Calculated properties

compound & symmetry & theory & volume per atom [A^3/atom] \\
\hline
CaCu2Ga & R-3m & PBEsol+D3(BJ) & 17.6 \\
Al$_{3}$PtCu$_{4}$ & P2/m & PBEsol & 13.0 \\